a calculation of effective masses (r2SCAN on HSE06+D3's structure, without spin-orbit coupling) predicts that CdSbS2Br in C2/m has an average effective mass of holes of 1.27 m_0, a conduction-band density of states effective mass of 1.11 m_0, a smallest principal value of the conduction-band effective mass tensor of 0.18 m_0, an effective electron mass mn* in the direction of largest mass of 3.80 m_0, a splitting between the lowest and next conduction bands at the conduction band minimum of 0.67 eV and a density of states effective mass of holes mdh of 2.58 m_0.
r2SCAN+rVV10, averaged at 300 K predicts that KMn2AuAs2 in I4mm has an average effective mass of holes of 0.44 m_0.
r2SCAN+rVV10, averaged at 300 K gives HgCsCl3 in I4/mmm, #139 an average effective mass of holes of 0.62 m_0.
r2SCAN+rVV10, averaged at 300 K predicts that MnBr3 in P-1, #2 has an average effective mass of holes of 7.14 m_0.
a calculation of effective masses (r2SCAN on HSE06's structure, without spin-orbit coupling) gives SnHfBa2O6 in Fm-3m, #225 an average effective mass of holes of 2.02 m_0, a conduction-band density of states effective mass of 0.39 m_0, a smallest principal value of the conduction-band effective mass tensor of 0.39 m_0, an effective electron mass mn* in the direction of largest mass of 0.39 m_0, a splitting between the lowest and next conduction bands at the conduction band minimum of 0.51 eV and a density of states effective mass of holes mdh of 6.73 m_0.
r2SCAN+rVV10, averaged at 300 K gives CsCN in R3m, #160 an average effective mass of holes of 2.27 m_0.
r2SCAN+D4, averaged at 300 K gives BiBr3 in Cmcm, #63 an average effective mass of holes of 0.38 m_0.
r2SCAN+U+rVV10, averaged at 300 K gives Tl2MnVCl6 in Fm-3m an average effective mass of holes of 4.12 m_0.
r2SCAN+rVV10, averaged at 300 K predicts that NaMnSb in Cmcm has an average effective mass of holes of 0.53 m_0.
r2SCAN+rVV10, averaged at 300 K gives BaNaSb in P6_3/mmc, #194 an average effective mass of holes of 0.251 m_0.
r2SCAN, averaged at 300 K predicts that InMg2NaS4 in Cmmm, #65 has an average effective mass of holes of 1.02 m_0.
r2SCAN+rVV10, averaged at 300 K predicts that In2TeSe2 in Cc, #9 has an average effective mass of holes of 0.77 m_0.
r2SCAN+D4, averaged at 300 K predicts that AlOI in Pmmn, #59 has an average effective mass of holes of 0.61 m_0.
r2SCAN+rVV10, averaged at 300 K predicts that Ba3PbS4 in Pm-3m has an average effective mass of holes of 0.31 m_0.
r2SCAN+rVV10, averaged at 300 K predicts that FeRbS2 in Immm, #71 has an average effective mass of holes of 1.18 m_0.
r2SCAN, averaged at 300 K gives AuAgCl2 in C2/m, #12 an average effective mass of holes of 1.30 m_0.